DFT results

compound; system; method; remark; absolute IR intensity A per cell (E-field perpendicular to the surface) [km/mol]
hydrogen-terminated silicon (111) with one hydrogen atom on every surface atom; "band of the bend of SiH bonded to three Si (mixed with the symmetric Si-C stretch of CH3 bonded to Si; 9 modes per cell) at the reacting site after the step Si-H* + SiMe3(NMe2) → Si-SiMe3* + HNMe2, 1.2 nm² cell"; rev-vdW-DF2; "not checked against measurements; the product may have lower forms"; 5.4